La2Ag3AuAl4 in P-4m2 | DFT (r2SCAN) (remark: metallic, and in good metals electrons carry most of the heat) | Pugh's ratio B/G: 2.40 | compressional wave velocity: 4.36 km s⁻¹ | transverse speed of sound: 2.25 km s⁻¹ | Debye sound velocity vD: 2.52 km s⁻¹ | Debye temp.: 271 K | minimum lattice contribution to the thermal conductivity: 0.64 W m⁻¹ K⁻¹
trigonal Cs3Ag2CdCl9 in P-3m1 | r2SCAN+rVV10 | V/N: 27.2 Å³/atom
tetragonal LaScMgSn2 in I-4m2 | DFT (r2SCAN) | La 5d partial density of states at the Fermi level per eV per La atom: 0.59 | La 4f partial density of states at the Fermi level per eV per La atom: 0.067 | Sc 3d partial density of states at the Fermi level per eV per Sc atom: 0.66 | Sn 5s partial density of states at the Fermi level per eV per Sn atom: 0.013 | Sn 5p partial density of states at the Fermi level per eV per Sn atom: 0.14
orthorhombic CoInSn in Fddd | DFT (r2SCAN) | E_f: 0.09 eV/atom